rev-vdW-DF2//r²SCAN+rVV10 gives the reaction O-H* + TiCl4 → O-TiCl3* + HCl (first ligand exchange) on hydroxylated (001) surface of anatase TiO₂, bearing 4.7 terminal OH groups per square nanometre (periodic surface cell, 1.28 nm²) (remark: r2SCAN+rVV10 missed its lab check on barriers; a more strongly bound state lies off this path; other bonds change too) an activation barrier from the adsorbed state of 0.21 eV and an E_a,overall incl. desorption (largest energy increase from any state to a later one) of 0.58 eV.
r2SCAN gives an O atom (bonded to 1 In, 1 Ga and 2 Zn at 1.87 to 2.38 Å) in a-InGaZnO (In:Ga:Zn = 3:1:2) (sample 7, generated by quenching, no defect introduced) (remark: such values missed their lab check; a learned potential made the glass) a ¹⁷O C_Q of 2.08 MHz and an EFG tensor asymmetry of 0.88.
ωB97M-V/SMD//B3LYP-D4 with no outer waters gives the aqueous conversion of [TiOF4]²⁻ (distorted square pyramidal, singlet) to [TiF4(OH)2]²⁻ (octahedral, singlet) (balanced by liquid water) (remark: not checked against measurements) a standard Gibbs free energy change at 25 °C of 13.2 kJ mol⁻¹.
a mean-field microkinetic model on r²SCAN+rVV10//rev-vdW-DF2 (worse than guessing on published processes) gives thermal ALD of IrAl on Al/Ir-terminated IrAl(110) using IrH(PF₃)₄ and then Al(CH₃)₃ (doses: 10 Pa for 2 s then 100 Pa for 10 s, with 5 s purges) (remark: this model missed its lab check; growth from the precursor alone may be false; saturation is unsure, as dense layers rebuild the surface; no growth of IrAl, with solid C favoured; that may be false, as this functional puts deposition too far uphill) a net Al GPC at 100 °C of 0.00 atoms/nm², a net Ir GPC at 100 °C of 0.00 atoms/nm², a net Al GPC at 200 °C of 0.00 atoms/nm² and a net Ir GPC at 200 °C of 0.00 atoms/nm².